Computed values

Task: estimate the HSE06 result for Mg replacing Ga near the interface of an amorphous HfO2 layer on amorphous InGa3Zn2O8 (distance to interface 2 = 0.5 Å, in a-InGa3Zn2O8, O coordination number 4) (remark: one site in one model; shallow levels aren't counted).
Answer: most stable defect charge state with the Fermi energy at the amorphous InGa3Zn2O8 valence-band edge 1 e and q(EF = E_CBM), a-InGa3Zn2O8 -1 e

Q: What does HSE06 on r²SCAN geometries give for an O atom (bonded to 3 Ga and 1 Zn; to 2 Ga and 1 Zn without the defect; 3.51 Å from the defect) at interstitial H (charge -1; as a hydroxyl; nearest metals Ga at 2.4 Å, Ga at 2.5 Å, Ga at 2.9 Å, Ga at 3.0 Å and Ga at 3.2 Å) in a-GaZnO (Ga:Zn = 5:1) (remark: such values missed their lab check; a learned potential made the glass; metals trap two of the electrons; includes a lasting rearrangement of the glass)?
A: The oxygen-17 quadrupolar coupling C_Q is -2.77 MHz.